Ru3TiAl2 [P-3m1] / WC (remark: doubtful: it includes the strain energy of another functional's geometry) / mixing energy relative to RuAl and RuTi in the Pm-3m structure: -54.36 meV/atom